Calculations on Ge2La3Pt2 [Immm] with r2SCAN meta-GGA yield a calculated band gap of 0.00 eV.